First-principles data

formula & symmetry & system & functional & calculated band gap [eV] \\
\hline
TiNi3 intermetallic & I4/mmm & (100) slab, 5.3 Å thick film & AM05 & 0.00 \\